First-principles data

## hydroxylated α-cristobalite SiO2(101) (single silanols, 4.9 OH/nm²), reaction In-O-H* + InMe3 → In-O-InMe2* + CH4 (next cycle's ligand exchange; following O-H* + InMe3 → O-InMe2* + CH4 and then O-InMe2* + H2O → O-InMe(OH)* + CH4 and then O-InMe(OH)* + H2O → O-In(OH)2* + CH4; the grafted In is bonded to one O and one OH of the surface), 1.63 nm² cell
rev-vdW-DF2//r2SCAN+rVV10 results
remark: r2SCAN+rVV10 missed its lab check on barriers; the reference surface relaxed to a lower form; the starting fragment isn't quite the equation's
intrinsic activation energy (adsorbed state to transition state): 0.67 eV
transition-state energy relative to the separated reactants: -0.01 eV
overall barrier Eb (biggest climb from any state to a downstream state, up to and including desorption): 0.67 eV